r2SCAN, for the best-conducting or the mean polarisation gives orthorhombic CaSc3O5 (Cmcm) an interband onset energy (interband ε₂ = 1, best-conducting or average polarisation) of 0.30 eV and a ħω_p of the lowest plasmon (most conductive polarisation or polarisation average) of 2.03 eV.
HSE06 gives Cu2ZrTe3 (C2/m) a calculated lowest direct bandgap of 0.51 eV.
r2SCAN+rVV10 predicts that the (110) surface of MgIn6As4Se4 (F-43m) (remark: may be polar) has a specific surface energy of 0.67 J/m^2.
HSE06 gives trigonal HfW3O8 (P3m1) a calculated VBM–CBM gap of 1.94 eV.